1. Ti solute at the (11-24)[1-100] symmetrical tilt grain boundary in hcp Ru, one solute atom per 0.65 nm²: DFT (r2SCAN) (remark: not checked against measurements; the host has moments that may be an artifact) surface segregation energy from a substitutional site in bulk Ru, solute at its most stable site on either fracture surface (negative if bound) -0.83 eV